Calculated properties

Zr6AlAs2 in P-62m; HISS; N(E) within ~0.2 eV of EF 0.219 states/eV per atom
Ag3PTe4(100) surface in Pmn2_1, No. 31, slab thickness = 13.0 Å; DFT (r2SCAN); theoretical E_gap 0.7 eV
PdPt2Ti2 in P4/mbm, No. 127; DFT-PBEsol; minimum optical phonon frequency ω_min at the Γ point (imaginary modes negative) 50.89 cm⁻¹
AgAu8Zn6 in R-3, No. 148; HSE12s; theoretical E_gap 0.0 eV
Mg8Au2Cu4AlGa in P2/m; PET-OMat-S (machine-learned potential); cell volume per atom 17 Å^3/atom
α-Sn(311) surface, slab thickness 7.9 Å, H-passivated; DFT-PBEsol; surface energy γ relative to the bulk crystal and gas-phase H2 0.571 J/m^2
BiIn3Sn in P2_1/m, No. 11; DFT-PBEsol; separation of the closest pair of atoms 3.126 Å
AgCuSr in I-4m2, No. 119, platinum substituting for copper (PtCu), substituted fraction x = 1/10; DFT (r2SCAN); energy of substitution -1.4 eV
RhGaSe3, sheet; HISS; theoretical largest gap near EF 1.959 eV; theoretical HOMO-LUMO gap 1.959 eV
In3Mg2Pd4(11-20) surface in P-3m1, No. 164, slab thickness = 4.5 Å; SevenNet-0 (machine-learned potential); specific surface energy 0.8 J/m^2
CaZn in P63/mmc; DFT (r2SCAN); N(E) within ~0.4 eV of EF 0.718 states/eV per atom
KRb5Br6 in Cm; DFT-PBEsol; polycrystalline P-wave velocity 2.602 km/s; polycrystalline transverse sound velocity 1.401 km/s; Debye temperature (elastic) 137.1 K